Computed values

Calculations on LaIr4B4 (100) [P42/n] (Ir-terminated, with IrB beneath and, on the other side, La-terminated, with Ir beneath) with DFT-r2SCAN yield an average surface formation energy of 1.87 J m-2 and an average isotropic surface stress (positive = tensile) of -0.6 N/m.